Simulation summary

When tetragonal Fe3CoMnNi (P4mm, no. 99) (ε_biax = +1.6% in the (001) plane) is calculated with PBEsol, the lattice constant a is 2.848 Å, the lattice constant c is 8.189 Å, the density is 8.500 g/cm³, the mean distance to the nearest neighbour is 2.422 Å, the shortest distance from Mn to its first shell of neighbours is 2.405 Å and the longest distance from Mn to its first shell of neighbours is 2.440 Å.